Rb$_{2}$PbBe$_{2}$F$_{8}$ (rubidium lead beryllium fluoride) [R$\bar{3}$m] | DFT-r2SCAN | m$_{h}$* (ab plane) 4.2 mₑ | hole effective mass along the c axis 29 mₑ